DFT results

Hf2 N4 Nb1 Zr1 (space group P2/m), (001) in-plane biaxial strain of -1.2%; PBE; longest distance from Hf to its first shell of neighbours 2.222 Å; strain normal to the (001) plane 1.071 %
ordered Hf0.25Ti0.75Si (space group Pmmm), (010) in-plane biaxial strain of +0.5%; PBEsol; longest distance from Hf to its first shell of neighbours 2.883 Å; strain normal to the (010) plane -0.669 %
ferroelectric orthorhombic hafnium dioxide, [010] axis strained uniaxially by +0.8%; PBEsol; longest distance from Hf to its first shell of neighbours 2.219 Å; mean transverse strain -0.225 %
FeB-type hafnium monosilicide (space group Pnma), [100] axis strained uniaxially by -1%; r2SCAN; longest distance from Hf to its first shell of neighbours 2.858 Å; mean transverse strain 0.291 %
Hf3 Nb1 O8 (space group P2/m), [010] axis strained uniaxially by +2%; r2SCAN; longest distance from Hf to its first shell of neighbours 2.100 Å; mean transverse strain -0.660 %
Hf3 Si5 W4 (space group Cm), (001) in-plane biaxial strain of -0.75%; PBE; longest distance from Hf to its first shell of neighbours 3.543 Å; strain normal to the (001) plane 0.587 %
C6 Hf3 Nb1 Ta2 (space group C2/m), (001) in-plane biaxial strain of -1%; PBE; longest distance from Hf to its first shell of neighbours 2.299 Å; strain normal to the (001) plane 0.630 %
Hf1 Se2 Te2 Zr1 (space group Pm), [001] axis strained uniaxially by -1.6%; PBE+D3(BJ); longest distance from Hf to its first shell of neighbours 2.886 Å; mean transverse strain 0.286 %
ordered Hf0.5Zr0.5N (space group Pmmn); r2SCAN; longest distance from Hf to its first shell of neighbours 2.256 Å
HfGe2SiO8 (space group Pm), -0.8% biaxial strain in the (001) plane; PBEsol; longest distance from Hf to its first shell of neighbours 2.102 Å; strain normal to the (001) plane 0.874 %